Task: estimate the r2SCAN meta-GGA result for Cu3Al2NiO6 in #12.
Answer: magnetization M 0.1 μ_B/atom

Task: estimate the r2SCAN meta-GGA result for NaLiAl2O4 in #166 ((2+2) SL).
Answer: lattice thermal conductivity (κxx + κyy + κzz)/3 at 300 K 18.59 W/(m·K), phonon thermal conductivity perpendicular to the c-axis at 300 K 24.41 W/(m·K), c-axis lattice thermal conductivity at 300 K 6.941 W/(m·K) and Tr(κL)/3 at 300 K with zero isotopic mass variance 19.00 W/(m·K)

Q: What does HSE06 hybrid DFT give for RbAuO2 in #63?
A: The calculated electronic band gap is 3.3 eV.

Task: estimate the r2SCAN meta-GGA result for SrLaAg2Ga2 in #164 (ε_[11-20] = +1.2%, uniaxial).
Answer: near-Fermi-level density of states (DOS, window half-width ≈ 0.2 eV) 0.875 states/eV per atom

Task: estimate the SOGGA result for AsTeF in #186 (remark: without LO-TO splitting).
Answer: highest Γ-point phonon frequency 300 cm⁻¹

Q: What does DFT (PBEsol) give for ZrTiSi2O8 in #21?
A: The formation enthalpy is -2.9 eV per atom.

Task: estimate the DFT-LDA result for InPbI2Br in #8.
Answer: calculated electronic band gap 1.3 eV

Task: estimate the r²SCAN+SOC result for Zr4In2CO in #164.
Answer: average volume per atom 18 Å³ per atom

Task: estimate the DFT (PBEsol) result for Al5Ge in #65.
Answer: average volume per atom 16 Å³ per atom

Task: estimate the HSE06 hybrid DFT result for InAl2P2As in #119.
Answer: formation enthalpy -0.6 eV per atom

Task: estimate the HSE06 hybrid DFT result for Y4SeS3Te2 in #5.
Answer: density ρ 4.256 g/cm³, mean nearest-neighbour distance 2.790 Å, cell length a 6.856 Å, cell parameter along the b axis 13.48 Å, lattice parameter c 6.856 Å and β (conventional cell) 104.5 degrees

Task: estimate the HSE06 hybrid DFT result for Ni2Al2Ge in #164.
Answer: min. optical phonon freq. at Γ (imag. as negative) 130.3 cm⁻¹

Q: What does HSE06 hybrid DFT give for LaSH in #187?
A: The average volume per atom is 18 Å³ per atom.

Task: estimate the DFT (PBEsol) result for NiCuIn in #216.
Answer: min. optical phonon freq. at Γ (imag. as negative) 146.3 cm⁻¹, electron-phonon mass enhancement parameter λ 0.363 and electronic MFP λe (T = 300 K) 10.53 nm

Q: What does TASK give for LuFCl2 in #15?
A: The calculated lowest direct band-gap energy E_dir is 6.582 eV.

Q: What does HSE06 hybrid DFT give for Mg2LaInSi in #107 (remark: doubtful: it includes the strain energy of another functional's geometry)?
A: The formation enthalpy is -0.4 eV per atom.